When one argon atom introduced into the amorphous Ti35Al15N50 structure (in one cell, at the highest saddle of the easiest endless path, with nearby atoms Ti 2.32, N 2.44, Al 2.51, N 2.52, N 2.57, Ti 2.59, Al 2.61 Å away) is calculated with DFT (r2SCAN) (remark: a learned potential made the glass), the imaginary vibrational frequency of Ar in the fixed host (lowest of three modes) is 68 cm⁻¹, the vibrational frequency of Ar in the fixed host (middle of three modes) is 218 cm⁻¹ and the vibrational frequency of Ar in the fixed host (highest of three modes) is 372 cm⁻¹.